Calculated properties

* wurtzite AlN (P63mc), Ca on Al's site, charge +1, spin 1, about Cs symmetry, nucleus: Al with 4 N at 1.86 to 1.91 Å, 1.91 Å from the atom with the most spin, mean of 2 alike: PBEsol on HSE06 geometries (remark: the isotropic part lacks core polarization) ²⁷Al isotropic hyperfine coupling constant -8.39 MHz, ²⁷Al dipolar hyperfine coupling b (A∥ = a_iso + 2b) 0.26 MHz